HfVW2 (F-43m)
functional: HSEsol
incompressibility: 233 GPa